PbSi₃C₂Ge₂ (P3m1, No. 156) by LDA → density of states within about 0.2 eV of the Fermi energy 0.176 states/eV per atom
CsCl-type SnSb (Pm-3m) by PBEsol → ΔEf 0.1 eV per atom
Na₇AgB₄O₁₀ (P1, No. 1) by PBE → crystallographic density Dx 2.965 g/cm³, mean nearest-neighbor separation 1.736 Å, lattice parameter a 6.477 Å, lattice constant b 6.615 Å, length of lattice vector c 6.828 Å, average of the 4 shortest interatomic distances from the Ag site 2.485 Å
KLaSn2O6 (P4/mmm), at 10 GPa by r2SCAN → (V − V0)/V0 -5.121 %
zincblende Si₀.₅Ge₀.₅ by PBEsol → mean atomic volume 21 Å³/atom
Ge3N4 (P31c), +1.5% biaxial strain in the (11-20) plane by PBEsol → computed minimum vertical band gap 2.115 eV
Ge₂PbC₃, freestanding sheet by RPBE → density of states within about 0.2 eV of the Fermi energy 0.171 states/eV per atom
Ti₂TaNbCo₈ (R3m, No. 160) by PBEsol → density of states within about 0.4 eV of the Fermi energy 1.412 states/eV per atom
HfZrC2 (R-3m), +3% shear strain between [1-100] and [0001] by PET-OMAD-S (machine-learned potential) → energy relative to the unstrained structure 6.192 meV atom⁻¹, shear stress 5.422 GPa
ErLa₄V₅ (P4/mmm, No. 123) by PBE → lattice parameter a 3.702 Å, length of lattice vector c 18.48 Å
ordered AlAs₀.₂₅Sb₀.₇₅ (R3m, No. 160) by PET-OMat-S (machine-learned potential) → bulk modulus B 52 GPa
D023 TiAl₃ (I4/mmm, No. 139) by EAM (force field) → bulk modulus B 50 GPa; vs measured: TiAl3 (tI8, I4/mmm): bulk modulus = 105.6 GPa (polycrystal, average of single-crystal constants)
Fe2Co3Ni3 (Fmmm), -3% uniaxial strain along [010] by PBEsol → mean atomic volume 11 Å³/atom
BaSrHfSnO6 (P42/mmc), -3% biaxial strain in the (001) plane by PBEsol → computed minimum vertical band gap 4.095 eV
alpha-NiS, (0001) plane strained biaxially by +2.4% by PBE → lattice parameter a 3.534 Å, length of lattice vector c 5.087 Å, crystallographic density Dx 5.479 g/cm³, mean nearest-neighbor separation 2.404 Å, shortest bond length from S to its first coordination sphere 2.404 Å, d_max from S to its first coordination shell 2.404 Å; vs measured: unstrained NiS (NiAs type, P63/mmc): density = 5.5 g/cm³; unstrained NiS (β, B8, P63/mmc): a = 3.42, c = 5.3 Å
MgZn₃S₂Se₂ (Pm, No. 6), [001]–[100] shear strain: +3.6% by PBE → mean nearest-neighbor separation 2.412 Å, shortest bond length from Mg to its first coordination sphere 2.440 Å, d_max from Mg to its first coordination shell 2.538 Å
ZrMnNi₂ (Amm2, No. 38) by PBEsol → total magnetic moment per atom 0.9 Bohr magnetons per atom
AlB2-type HoB₂, (0001) plane strained biaxially by +1% by PBE (remark: doubtful) → density of states within about 0.2 eV of the Fermi energy 0.675 states/eV per atom, DOS spin polarization near EF -48.65 %
ordered Hg₀.₅Zn₀.₅Te (P4̄m2, No. 115), (110) plane strained biaxially by -3% by PBE → strain perpendicular to the (110) plane 3.636 %
FeNiO₂ (P4/mmm, No. 123) by MACE-MPA-0 (machine-learned potential) → elastic stiffness c44 80.37 GPa, isotropic Poisson ratio (VRH) 0.342, polycrystalline longitudinal sound velocity 6.994 km/s, aggregate shear-wave velocity VS 3.425 km/s, ΘD (elastic) 527.3 K
ordered Mg₀.₅Cd₀.₅Se (R3m, No. 160), (101̄0) biaxial strain, ε∥ = +1%, ε⊥ = 0 by r2SCAN (remark: without LO-TO splitting) → highest optical phonon frequency at Γ 272 cm⁻¹
Ca₃AsPO₈ (R3m, No. 160), uniaxial [112̄0] strain of +3% by PBEsol → energy relative to the unstrained structure 2.677 meV atom⁻¹, tension-positive uniaxial stress 2.825 GPa
wurtzite InP, +2% [0001] uniaxial strain, lateral dimensions fixed by r2SCAN+D4 (remark: doubtful) → static dielectric constant ε0 12; vs measured: unstrained InP (zincblende, F-43m): static permittivity = 12.6 (300 K)
AlB₇N₄P₄ (Pmm2, No. 25) by PBE+D3(BJ) → mean atomic volume 12 Å³/atom